Calculated properties

RbAgO2 in No. 15 by r²SCAN+D3(BJ) → formation enthalpy -0.75 eV/atom
Sr2YLuAg2Se6 in No. 8 by optB88-vdW (remark: doubtful: it includes the strain energy of another functional's geometry) → formation enthalpy -1.56 eV/atom
SrCuAsF in P4/nmm, +1.12% shear strain between [100] and [001] by SevenNet-0 (machine-learned potential) (remark: without LO-TO splitting) → highest-frequency Γ mode without LO–TO splitting 279 cm^-1
ordered Mg0.5Cd0.5Pb2SSe2 in No. 8 by PBEsol → harmonic average of the effective mass of holes over crystal directions 0.221 m0, arithmetic mean of the Voigt and Reuss shear moduli 20.64 GPa, VRH-averaged elastic modulus E 53.06 GPa, largest normal-mode wavenumber at the simulation cell's Brillouin-zone center 278.3 cm^-1, ΔH_mix relative to MgPb2SSe2 (Cmc21) and CdPb2SSe2 (Cmc21) 0.259 meV atom⁻¹, νH 0.285
L12 FePt3, ε = +3% along [110], all other strain components zero by PBEsol (remark: not the ground state) → min. optical phonon freq. at Γ (imag. as negative) 90.57 cm^-1
SrHfPdAs2 in No. 119, same cell size and shape as SrHfNiAs2 by HSE06 → calculated band gap 0.29 eV
FrInS2 in C2/c by DD-RSH-CAM → calculated band gap 4.42 eV
Cd6S5Te in No. 156 by r2SCAN (remark: without LO-TO splitting) → highest-frequency Γ mode without LO–TO splitting 291 cm^-1